Formula & Space group & System & Theory & Remark & Result \\
\hline
Sn$_2$PbSi & No. 156 & - & r2SCAN & - & electronic density of states near the Fermi level (within about 0.2 eV) 0.177 states/eV per atom \\
BaCo$_2$GeP & No. 107 & - & r2SCAN+rVV10 & - & electronic density of states near the Fermi level (within about 0.2 eV) 0.448 states/eV per atom \\
LaAgCuAl$_3$ & No. 187 & - & PBEsol & - & electronic density of states near the Fermi level (within about 0.2 eV) 0.308 states/eV per atom; G$_H$ 56.05 GPa; Young's modulus E in the Hill approximation 140.8 GPa; second-order elastic constant C$_{11}$ 156.9 GPa; second-order elastic constant C$_{12}$ 56.64 GPa; second-order elastic constant C$_{13}$ 65.17 GPa \\
AlSi & No. 11 & - & PBEsol & - & electronic density of states near the Fermi level (within about 0.2 eV) 0.327 states/eV per atom; average electron speed at the Fermi level 11.19 10⁵ m/s; polarization-averaged intraband plasma energy 8.951 eV; direction-averaged ρλ 8.201 10⁻¹⁶ Ω m² \\
tetragonal MoO$_2$ & - & +3.6% shear strain between [110] and [001] & HSE06 & - & electronic density of states near the Fermi level (within about 0.2 eV) 0.075 states/eV per atom; spin polarization near E$_F$ 100 %; maximum local spin moment 1.356 Bohr magnetons; total energy per atom referenced to zero strain 4.821 meV per atom; τ 3.815 GPa \\
NbTi$_2$ & No. 227 & on the lattice of NbV2 & mBEEF & - & electronic density of states near the Fermi level (within about 0.2 eV) 1.719 states/eV per atom \\
Sb$_2$AlP$_2$As & No. 164 & - & PBEsol & doubtful: the k-mesh, or the interpolation on it, may be too coarse & electronic density of states near the Fermi level (within about 0.2 eV) 0.380 states/eV per atom \\
Ir & I4/mmm & - & HSE12 & - & electronic density of states near the Fermi level (within about 0.2 eV) 0.554 states/eV per atom; average electron speed at the Fermi level 12.35 10⁵ m/s \\
SrAgGaN & No. 129 & - & PBEsol & - & electronic density of states near the Fermi level (within about 0.2 eV) 0.246 states/eV per atom \\
CaO2 & I41/amd & - & TASK & doubtful & electronic density of states near the Fermi level (within about 0.2 eV) 0.022 states/eV per atom \\
Fe$_2$Co$_3$Ni & No. 99 & - & GAM & - & electronic density of states near the Fermi level (within about 0.2 eV) 1.035 states/eV per atom; spin polarization near E$_F$ -71.78 %; maximum local spin moment 2.852 Bohr magnetons \\
GaTiO & No. 129 & - & PBEsol+SOC & - & electronic density of states near the Fermi level (within about 0.2 eV) 0.497 states/eV per atom \\
HfSnSe$_2$Te$_2$ & No. 12 & - & rev-vdW-DF2 & - & electronic density of states near the Fermi level (within about 0.2 eV) 0.500 states/eV per atom \\
TaV3Ge2C2 & P3m1 & - & r2SCAN+SOC & - & electronic density of states near the Fermi level (within about 0.2 eV) 0.510 states/eV per atom \\
Hf3Ru2Ni & P4/mmm & on the lattice of Hf3Ru2Ir & SCAN+rVV10 & - & electronic density of states near the Fermi level (within about 0.2 eV) 0.685 states/eV per atom \\
VIr$_5$ & No. 123 & - & HSE06 & - & electronic density of states near the Fermi level (within about 0.2 eV) 0.668 states/eV per atom; G$_H$ 200.3 GPa; Young's modulus E in the Hill approximation 508.3 GPa; second-order elastic constant C$_{11}$ 695.6 GPa; second-order elastic constant C$_{12}$ 157.9 GPa; second-order elastic constant C$_{13}$ 255.1 GPa \\
Zr$_2$Ni$_2$Si & No. 71 & - & LDA & - & electronic density of states near the Fermi level (within about 0.2 eV) 0.896 states/eV per atom \\
Au7Cu & Fm-3m & - & HSE06 & - & electronic density of states near the Fermi level (within about 0.2 eV) 0.265 states/eV per atom \\
TaAuNi$_2$ & No. 139 & - & r2SCAN & - & electronic density of states near the Fermi level (within about 0.2 eV) 0.940 states/eV per atom; average electron speed at the Fermi level 2.012 10⁵ m/s \\
Pd2Ni3In3 & P-62m & - & AM05 & - & electronic density of states near the Fermi level (within about 0.2 eV) 0.509 states/eV per atom \\
CoGe$_{2}$IrLu & I-4m2 & under biaxial strain of +1.5% in the (001) plane & PBEsol & - & electronic density of states near the Fermi level (within about 0.2 eV) 0.526 states/eV per atom; total energy per atom referenced to zero strain 5.825 meV per atom; direction-averaged in-plane stress σ$_{ip}$ (positive for tension) 3.566 GPa \\
ScNbMoGa & No. 99 & -0.5% biaxial strain in the (110) plane & HSE06 & - & electronic density of states near the Fermi level (within about 0.2 eV) 0.514 states/eV per atom; average electron speed at the Fermi level 4.154 10⁵ m/s; total energy per atom referenced to zero strain 0.383 meV per atom; direction-averaged in-plane stress σ$_{ip}$ (positive for tension) -0.773 GPa \\
ZrRhCuSn & No. 216 & - & rMS-RPBEl & - & electronic density of states near the Fermi level (within about 0.2 eV) 0.289 states/eV per atom; average electron speed at the Fermi level 2.623 10⁵ m/s \\
CoNiSi$_2$ & No. 26 & - & r2SCAN+SOC & - & electronic density of states near the Fermi level (within about 0.2 eV) 0.298 states/eV per atom \\
Cd3STe2 & P-3m1 & - & WC & - & electronic density of states near the Fermi level (within about 0.2 eV) 0.352 states/eV per atom \\
Y$_2$Co$_2$RhGe & No. 12 & - & N12-SX & - & electronic density of states near the Fermi level (within about 0.2 eV) 0.428 states/eV per atom \\
LiYCu4 & F-43m & - & r2SCAN-L & - & electronic density of states near the Fermi level (within about 0.2 eV) 0.646 states/eV per atom \\
Ru$_5$Cu$_3$ & No. 187 & on the lattice of Ru5Pt3 & HSE06 & - & electronic density of states near the Fermi level (within about 0.2 eV) 0.609 states/eV per atom \\
Ti$_3$VC$_2$Ge$_2$ & No. 156 & - & HSE06 & - & electronic density of states near the Fermi level (within about 0.2 eV) 0.417 states/eV per atom \\
Ta$_2$Ti$_2$MoP$_5$ & No. 187 & - & PBEsol & - & electronic density of states near the Fermi level (within about 0.2 eV) 0.672 states/eV per atom; spin polarization near E$_F$ -20.60 %; G$_H$ 109.7 GPa; Young's modulus E in the Hill approximation 274.5 GPa; second-order elastic constant C$_{11}$ 260.1 GPa; second-order elastic constant C$_{12}$ 105.4 GPa \\
3R-NbS$_2$ & No. 160 & - & r2SCAN+D3(BJ)-ATM & - & electronic density of states near the Fermi level (within about 0.2 eV) 0.925 states/eV per atom; average electron speed at the Fermi level 2.164 10⁵ m/s \\
Heusler MnIr$_2$Ga & - & - & PBEsol & - & electronic density of states near the Fermi level (within about 0.2 eV) 0.634 states/eV per atom; average electron speed at the Fermi level 2.641 10⁵ m/s; spin polarization near E$_F$ 94.57 %; maximum local spin moment 3.375 Bohr magnetons \\